{"compound": "PbCu3Ni4V16O48", "space_group": "No. 5", "method": "r2SCAN meta-GGA", "shear elastic modulus [GPa]": 31, "E-modulus [GPa]": 80}
{"compound": "LBGO stillwellite", "space_group": "No. 144", "method": "r2SCAN+rVV10", "shear elastic modulus [GPa]": 65, "E-modulus [GPa]": 170}
{"compound": "Ir5ZnGa4", "space_group": "No. 123", "method": "r2SCAN meta-GGA", "shear elastic modulus [GPa]": 95, "E-modulus [GPa]": 253}
{"compound": "Nd2Co3Al9", "space_group": "No. 63", "method": "r2SCAN meta-GGA", "shear elastic modulus [GPa]": 78, "E-modulus [GPa]": 191}
{"compound": "Y5W2O12", "space_group": "C2/m", "method": "r2SCAN+U+rVV10", "shear elastic modulus [GPa]": 80, "E-modulus [GPa]": 208}
{"compound": "Sb3Se2", "space_group": "No. 12", "method": "r2SCAN+D4", "shear elastic modulus [GPa]": 14, "E-modulus [GPa]": 36}
{"compound": "RuB4", "space_group": "Pnnm", "method": "r2SCAN+rVV10", "shear elastic modulus [GPa]": 160, "E-modulus [GPa]": 402}
{"compound": "Ca7FeNb8F48", "space_group": "No. 2", "method": "r2SCAN meta-GGA", "shear elastic modulus [GPa]": 12, "E-modulus [GPa]": 21}
{"compound": "Cu2InO4", "space_group": "I41/a", "method": "r2SCAN+U", "shear elastic modulus [GPa]": 70, "E-modulus [GPa]": 186}
{"compound": "HgCd2Te2Se", "space_group": "Cmc21", "method": "r2SCAN+rVV10", "shear elastic modulus [GPa]": 13, "E-modulus [GPa]": 36}
{"compound": "Sr2InRuO6", "space_group": "No. 14", "method": "r2SCAN meta-GGA", "shear elastic modulus [GPa]": 71, "E-modulus [GPa]": 185}
{"compound": "magnesium aluminium oxide spinel", "method": "r2SCAN+U", "shear elastic modulus [GPa]": 107, "E-modulus [GPa]": 272, "experiment": "shear modulus 108 GPa (spinel, single crystal, 298 K, Hill average from single-crystal elastic constants), Young's modulus 238 GPa (spinel, ceramic, 298 K)"}
{"compound": "BeAl2SiN4", "space_group": "Pc", "method": "r2SCAN meta-GGA", "shear elastic modulus [GPa]": 151, "E-modulus [GPa]": 370}
{"compound": "Hf2B3", "space_group": "Cmcm", "method": "r2SCAN meta-GGA", "shear elastic modulus [GPa]": 214, "E-modulus [GPa]": 490}
{"compound": "Sr2CuFeO6", "space_group": "No. 123", "method": "r2SCAN meta-GGA", "shear elastic modulus [GPa]": 91, "E-modulus [GPa]": 229}
{"compound": "Ca4Rh7Bi6", "space_group": "No. 229", "method": "r2SCAN meta-GGA", "shear elastic modulus [GPa]": 53, "E-modulus [GPa]": 134}
{"compound": "K4IrO5", "space_group": "No. 79", "method": "r2SCAN meta-GGA", "shear elastic modulus [GPa]": 17, "E-modulus [GPa]": 43}
{"compound": "YZn2", "space_group": "No. 227", "method": "r2SCAN+rVV10", "shear elastic modulus [GPa]": 47, "E-modulus [GPa]": 117}
{"compound": "SrNiSn3", "space_group": "I4mm", "method": "GGA-PBEsol", "shear elastic modulus [GPa]": 28, "E-modulus [GPa]": 73}
{"compound": "Ba3SiI2", "space_group": "Fddd", "method": "r2SCAN+rVV10", "shear elastic modulus [GPa]": 13, "E-modulus [GPa]": 32}
{"compound": "GdNiSi2", "space_group": "No. 63", "method": "r2SCAN meta-GGA", "shear elastic modulus [GPa]": 74, "E-modulus [GPa]": 186}
{"compound": "ScHf15Ti16Al16", "space_group": "P-3m1", "method": "r2SCAN meta-GGA", "shear elastic modulus [GPa]": 76, "E-modulus [GPa]": 186}
{"compound": "La3PdCu5", "space_group": "P-62m", "method": "r2SCAN meta-GGA", "shear elastic modulus [GPa]": 19, "E-modulus [GPa]": 52}
{"compound": "Tm2Mo2C3", "space_group": "No. 12", "method": "r2SCAN meta-GGA", "shear elastic modulus [GPa]": 91, "E-modulus [GPa]": 233}
{"compound": "Y2AsO", "space_group": "R-3m", "method": "r2SCAN+rVV10", "shear elastic modulus [GPa]": 62, "E-modulus [GPa]": 156}
{"compound": "AuInSe2", "space_group": "Ibam", "method": "r2SCAN+rVV10", "shear elastic modulus [GPa]": 13, "E-modulus [GPa]": 34}
{"compound": "Ta5B6", "space_group": "No. 65", "method": "r2SCAN meta-GGA", "shear elastic modulus [GPa]": 228, "E-modulus [GPa]": 549}
{"compound": "PaOs", "space_group": "Cmcm", "method": "r2SCAN meta-GGA", "shear elastic modulus [GPa]": 29, "E-modulus [GPa]": 82}
{"compound": "Sc2Fe3Ir", "space_group": "No. 166", "method": "r2SCAN meta-GGA", "shear elastic modulus [GPa]": 79, "E-modulus [GPa]": 200}
{"compound": "UWC2", "space_group": "No. 62", "method": "r2SCAN+rVV10", "shear elastic modulus [GPa]": 159, "E-modulus [GPa]": 398}
{"compound": "HfMnGe", "space_group": "No. 189", "method": "r2SCAN meta-GGA", "shear elastic modulus [GPa]": 82, "E-modulus [GPa]": 202}
{"compound": "FeCo5Ga4", "space_group": "P4/mmm", "method": "r2SCAN meta-GGA", "shear elastic modulus [GPa]": 96, "E-modulus [GPa]": 246}